First-principles data

formula, case, method, remark, ¹⁷⁷Hf isotropic hyperfine parameter a_iso [MHz], b(¹⁷⁷Hf) in A∥ = a + 2b [MHz]
monoclinic HfO2, "Hf vacancy (VHf), charge -1, spin 1/2, about C1 symmetry, nucleus: Hf with 7 O at 1.91 to 2.73 Å, 2.73 Å from the atom with the most spin", r2SCAN on HSE06 geometries, the state is in doubt; the isotropic part lacks core polarization, -4.76, -0.26